Compound & Space group & Case & Theory & Result \\
\hline
Mn$_2$NbS$_6$ & - & O substitutional on S (next to 1 Mn and 2 Nb) in a sheet, 1 in 18 & PBEsol & highest spin moment of any atom 2.593 Bohr magnetons \\
SrCu2Al3 & Cmcm & - & PBEsol & density of states within about 0.4 eV of the Fermi energy 0.246 states/eV per atom \\
Al$_2$GaN$_3$ & No. 9 & - & MACE-MPA-0+D3(BJ) (machine-learned potential) & ΔE$_f$ -1.24 eV/atom \\
GeIn$_4$SnTe$_8$ & No. 12 & nanosheet, 1 layer & optB88-vdW & workfunction 5.20 eV \\